Computed values

We ran r2SCAN+rVV10 on SrHgCl6 (P-1) and found that its cell volume per atom is 28.2 A^3/atom.